Crystal  Symmetry  Case  Method  Remark  E_surf [J m⁻²]
BaAl2O4  P6322  (10-12) surface  r2SCAN+rVV10  -  1.64
Li13Zn11N12  #1  (010) surface plane  PBEsol  -  1.05
ZrGa2  #74  (112) surface plane  r2SCAN  -  1.33
manganese disilicide  #139  (101) surface plane  r2SCAN  -  1.83
TaReC  P4/nmm  (110) surface  r2SCAN  -  2.28
Nd2Mn2O7  #227  (211) surface plane  r2SCAN  -  1.50
LiBeGaAs2  #115  (101) surface plane  r2SCAN  may be polar  0.91
TiTa3Si2  P21/m  (10-1) surface  r2SCAN  -  2.41
Ge3Te2O12  #198  (100) surface plane  r2SCAN  -  0.92
FeCo2B  #62  (120) surface plane  r2SCAN  -  2.82
Mg7Si6PoF42  #148  (3-2-12) surface plane  r2SCAN  perhaps lowered by a distortion  0.78
ordered Ba0.75Sr2.25BiBr3  #47  (120) surface plane  r2SCAN  -  0.28